Simulation summary

With r²SCAN+D3(BJ), we obtain for Hg₂Ge₂N₃Cl₃ (R3) (remark: doubtful: it includes the strain energy of another functional's geometry) a ΔEf of -0.04 eV/atom. With EAM (force field), we obtain for Pt4Pd (C2/m) (-1% biaxial strain in the (001) plane) a strain energy per atom of 2.663 meV atom⁻¹ and an avg. in-plane stress (+ = tension) of -2.849 GPa. Calculations on Cd2Ga2O5 (P-3m1) (at 6 GPa) with PBE0@PBE yield a computed band gap of 2.71 eV. With DFT-LDA, we obtain for WTiO₄ (Cmmm) ([001] axis strained uniaxially by +1.5%) a lattice parameter along the a axis of 6.543 Å, a lattice parameter b of 6.757 Å, a lattice constant c of 2.857 Å, a mass per unit volume of 7.774 g/cm^3, an average nearest-neighbor distance of 1.954 Å and a minimum first-shell distance around W of 1.940 Å.